## BaCuBi$_3$ intermetallic (Pmn2$_1$, no. 31)
r2SCAN+rVV10 results
product of resistivity and electron mean free path along the least favourable axis: 24.3 ×10⁻¹⁶ Ω m²

## LaCrTeO$_6$ (P$\bar{3}$1c, no. 163)
r2SCAN+U results
density-of-states mass of conduction electrons: 1.2 m_0
CB effective density of states at 300 K: 3.3e+19 per cm³
spacing of the two lowest conduction bands in the spin channel of the CBM: 0.07 eV
hole effective mass m$_p$*: 9.6 m_0
effective hole mass for density of states calculations: 9.9 m_0
hole effective density of states (Nv) at 300 K: 7.8e+20 per cm³

## HfNbSnB (hafnium niobium tin boride) (P$\bar{3}$m1, no. 164)
r²SCAN results
5d orbital population per Hf atom (occupied states): 3.0
occupied Hf 5d band centre relative to E$_F$: -2.21 eV
4d orbital population per Nb atom (occupied states): 4.2
occupied Nb 4d band centre relative to E$_F$: -2.54 eV
5s orbital population per Sn atom (occupied states): 1.4
occupied Sn 5s band centre relative to E$_F$: -7.48 eV

## ZrNbB$_2$ (zirconium niobium boride) (Amm2, no. 38)
r²SCAN results
elastic shear modulus: 173 GPa
E-modulus: 410 GPa
transverse contraction ratio: 0.19
crystal density: 6.86 g/cm3
hydrostatic bulk modulus: 217 GPa
universal anisotropy factor A$_U$: 0.22